Crystal	System	Functional	Remark	O 1s binding energy shift without final-state effects, relative to the O average in the defect-free film [eV]	O 1s binding energy shift in the initial-state approximation, relative to the same atom without the defect [eV]
InGaZnO4 in a low-density amorphous state at 5.53 g/cm³	O atom (bonded to 2 Ga and 1 Zn; 2.67 Å from the defect) at an O vacancy (charge +2; the missing O was bonded to 2 In and 1 Zn; nearest metals Zn at 2.8 Å, In at 2.9 Å, Zn at 3.2 Å, In at 3.3 Å and Ga at 3.6 Å)	r²SCAN	not checked against measurements; a learned potential made the glass; without the cell's charged background, about 0.2 eV higher per unit of positive charge; with the core hole its sign may differ	0.33	0.24